Calculated properties

DFT (LDA) gives CdGaBiTe₂Se₂ (space group C2, No. 5) (remark: doubtful: it includes the strain energy of another functional's geometry) an E_mix (ref. CdBi₂Te₂Se₂ and CdGa₂Te₂Se₂, both C2) of 101.7 meV atom⁻¹.